Simulation summary

crystal, system, method, Cr(center)–C(ligand) distance [Å]
gaseous CrCp⁻, "septet, anion of: (cyclopentadienyl)chromium", ωB97X-D3(BJ), 2.498